{"formula": "BaSr₂Zn", "sg": "P4mm", "xc": "DFT (r2SCAN)", "remark": "metallic, and in good metals electrons carry most of the heat", "electronic part of the thermal conductivity at 300 K derived from the electrical resistivity via the W–F law [W/(m K)]": 16, "bulk/shear modulus ratio": 1.52, "vl [km s⁻¹]": 2.89, "sound velocity vT (shear mode) [km s⁻¹]": 1.71, "average speed of sound [km s⁻¹]": 1.90, "ΘD [K]": 159, "minimum lattice thermal conductivity [W/(m K)]": 0.28}